First-principles data

Formula; Symmetry; Method; Remark; Calculated band gap [eV]; measured
emplectite BiCuS2; -; DFT-HSE06; -; 1.30; band gap = 1.65 eV (approximate value)
praseodymium gallium garnet (Pr3Ga5O12); -; DFT-HSE06; 4f levels left out; 4.88; -
MgGa2SnN4; No. 121; r2SCANh; -; 2.36; -
Dy6MoO12; No. 148; DFT-HSE06; 4f levels left out; 3.73; -
Cd2SbBr; No. 122; DFT-HSE06; -; 1.21; -
AlSiSe3; No. 162; G0W0 with spin-orbit coupling; -; 2.92; -
AlNbO4; No. 60; DFT-HSE06; -; 4.25; -
CsEuMo2O8; No. 49; DFT-HSE06; -; 3.16; -
HgSiN2; Pna21; DFT-HSE06; -; 1.69; -
Cs3Bi7Se12; No. 8; DFT-HSE06; -; 1.16; -
Li3Tl; Fm-3m; DFT-r2SCAN; -; 0.00; -
ordered Mg0.4Cd0.6Se; No. 119; DD-RSH-CAM with spin-orbit coupling; -; 2.73; -